DFT results

| formula | space group | method | result |
|---|---|---|---|
| MgCr2V2S8 | Imm2 | DFT-r2SCAN | elastic constant C44 37.1 GPa; elastic constant C55 20.2 GPa; elastic constant C66 18.9 GPa |
| Bi3AsSe2 | C2/c | r2SCAN+rVV10 | plasma frequency ωp 6.43 eV; root mean square (RMS) electron velocity on the Fermi surface 9.32 ×10⁵ m/s; ρλ 11.9 ×10⁻¹⁶ Ω m²; ωp,min 4.86 eV; largest principal value of ωp 7.24 eV; resistivity scaling figure of merit ρλ for the best axis 9.59 ×10⁻¹⁶ Ω m² |